Calculated properties

r2SCAN ΔSCF gives a Te–N defect pair (Te_Si–N_Si) in diamond cubic Si (charge +1, atom: Si with 1 N at 1.83 Å and 3 Si at 2.35 to 2.44 Å, 1.8 Å from the defect) (remark: such values missed their lab check; one k-point can split like atoms by about 0.3 eV; the frozen core may make Si's shifts 10 to 20% too large) a ΔBE(Si 2p) vs. defect-free bulk of 1.18 eV, a Si 2p initial-state CLS vs. defect-free bulk of 1.10 eV and a final-state contribution to the Si 2p core-level shift relative to the perfect crystal of 0.08 eV.
HSE06 ΔSCF gives a Si atom (bonded to 4 O at 1.61 to 1.62 Å; 3.6 Å from the defect's centre; 3.3 Å into the amorphous SiO2 from the interface) at interstitial C (charge 0; 4.7 Å into the amorphous SiO2 from the interface) in a stack of SiO2/4H-SiC(11-20) (remark: atoms' shifts narrowly missed their lab check; one small model of the interface; the frozen core made Si's shifts 12% too large in test molecules; includes this model's interface dipole) an EB(Si 2p) − ⟨EB⟩(Si 2p inside defect-free 4H-SiC) of 2.48 eV.